W (space group Pm-3n), dissolved Re / RPBE on r2SCAN geometries (remark: the same calculation in r2SCAN missed its lab check on differences between solutes) / equilibrium activation energy of diffusion by vacancies, from its most stable site 6.38 eV